First-principles data

crystal, symmetry, case, method, remark, result
tetragonal FeCo3Al2, No. 123, +0.5% [001] uniaxial strain, MGGAC, -, magnetic moment 0.88 μB/atom
hexagonal Mo2Ir3Co3, No. 187, -, DFT (PBEsol), -, magnetic moment 0.19 μB/atom
trigonal Ga4Al2PSb5, No. 156, -, r2SCAN meta-GGA, -, calculated electronic band gap 0.18 eV
trigonal Sn2Cd2SeTe3, No. 156, -, vdW-DF-C09, doubtful: it includes the strain energy of another functional's geometry, E_f -0.10 eV per atom
trigonal BaCd2P2, No. 164, (11-20)-plane biaxial strain: -1.5%, r2SCAN meta-GGA, -, εzz (z normal to the (11-20) plane) 0.906 %
RbAlBiH, R3m, -, DFT (PBEsol), -, lowest zone-center optical phonon frequency (negative if imaginary) 60.69 1/cm
tetragonal Rb2SnH5F, No. 107, +0.75% [100] uniaxial strain, DFT (PBEsol), -, photon energy at which the absorption coefficient reaches 10 μm⁻¹ 4.359 eV; spectral reflectance at 589 nm 9.608 %; real part of the complex refractive index at 589 nm 1.898; 589 nm extinction coefficient 0.000; real part of the complex refractive index at 193 nm 1.910; 193 nm extinction coefficient 1.311
rhombohedral LiLa2FeO6, No. 148, -0.75% [0001] uniaxial strain, LDA+U, not the ground state, atomic volume 10.6 Å³/atom
tetragonal Hf8NiAu3, No. 123, -, DFT-LDA, doubtful: it includes the strain energy of another functional's geometry, E_f -0.40 eV per atom
orthorhombic MgNiGaO4, No. 74, -, DFT (PBEsol), -, D(E) averaged from about 0.4 eV below to about 0.4 eV above EF 0.243 states/eV per atom; degree of spin polarisation around EF 60.24 %
TaPd7, Fm-3m, -, GFN1-xTB (tight binding), -, atomic volume 15.2 Å³/atom
Zr2IrNi3Si4, P-4m2, -, TPSS, -, calculated electronic band gap 0.00 eV